First-principles data

[DFT-HSE06] NbWMo2 (P4/mmm): elastic constant C13 = 157.4 GPa, elastic constant C33 = 503.0 GPa, elastic constant C44 = 97.69 GPa, Poisson's ratio νH in the Hill approximation = 0.305, speed of sound (longitudinal, polycrystalline) = 5.988 km s⁻¹, polycrystalline transverse sound velocity = 3.171 km s⁻¹